r²SCAN predicts that rhombohedral ScAuAl4Ge2 in R-3m has a g(EF) of 0.21 per eV per atom.
r²SCAN gives tetragonal VRhZn in P4/nmm a g(EF) of 0.47 per eV per atom.
r²SCAN predicts that cubic MgGa5O8 in F-43m has a g(EF) of 0.088 per eV per atom.
r²SCAN gives tetragonal Li8BaAg4 in I4/mmm a g(EF) of 0.37 per eV per atom.
r²SCAN predicts that tetragonal Y5Cu2Bi in I4/mcm has a g(EF) of 0.95 per eV per atom.
r²SCAN gives orthorhombic ordered RuGa0.75Al0.25 in Pmmm a g(EF) of 0.83 per eV per atom.
r²SCAN gives orthorhombic MgNiP in Pnma a g(EF) of 0.42 per eV per atom.
r²SCAN gives monoclinic Sr3Au2In4 in C2/m a g(EF) of 0.46 per eV per atom.
r²SCAN gives K3Ag4F12 in Im-3 a g(EF) of 0.28 per eV per atom.
r²SCAN predicts that tetragonal Ca2PdCu4As3 in P-4m2 has a g(EF) of 0.23 per eV per atom.
r²SCAN gives rhombohedral MgPd3Zn3 in R-3m a g(EF) of 0.34 per eV per atom.
r²SCAN gives tetragonal V2WAl in P4/mmm a g(EF) of 0.72 per eV per atom.